formula	symmetry	case	functional	formation energy [eV]
L12 MnPt3	Pm-3m	neutral Mn vacancy, 32-atom cell, Mn-rich	PBE	2.17